Compound	Space group	System	Method	Remark	Surface formation energy [J/m²]
tetragonal Hf3 Rh2 Zr1(110)	P4/mmm, #123	film 9.2 angstroms in thickness	BEEF-vdW	doubtful: it includes the strain energy of another functional's geometry	1.72
orthorhombic Pt1 Ta1(100)	Pmma, #51	film 16.1 angstroms in thickness	EAM (force field)	-	1.78